According to PBEsol, the band of the O-H stretch of OH bonded to Si (one mode per cell) at the reacting site before the step O-SiMe3* + ZrCl4 → O-ZrCl3* + SiMe3Cl (earlier: SiMe3(NMe2) binds at O-H and loses NMe2 as HNMe2) on α-cristobalite SiO2(101) surface with 4.9 single silanol groups per nm² (1.6 nm² cell) (remark: such values missed their lab check in r2SCAN+rVV10) has a harmonic vibrational frequency of 3651 cm^-1.